Task: estimate the DD-PBE0 on HSE06 geometries result for a complex of substitutional S on the O site and substitutional Ca on the Hf site (S_O–Ca_Hf) in monoclinic HfO2 (charge -1, spin 1/2, on the O site with 3 Hf at a mean 2.08 Å, about C1 symmetry, nucleus: O with 2 Hf at 1.97 to 2.03 Å and 1 Ca at 2.22 Å, 3.11 Å from the atom with the most spin) (remark: this charge is never the stable one).
Answer: isotropic ¹⁷O hyperfine coupling a -5.62 MHz, axial ¹⁷O hyperfine coupling b (A∥ = a + 2b) -2.74 MHz, quadrupole coupling eQVzz/h of ¹⁷O -1.11 MHz and net spin on the atom (in its Voronoi cell) 0.018 electrons